- CH<sub>3</sub>C(CH<sub>3</sub>)NH/Mo(321): RPBE//rev-vdW-DF2 (remark: the same calculation in rev-vdW-DF2 missed its lab check) adsorbate binding energy (negative = attractive) -1.42 eV, E<sub>f</sub> [CH<sub>4</sub>(g)/NH<sub>3</sub>(g)/H<sub>2</sub>(g) reference] 2.06 eV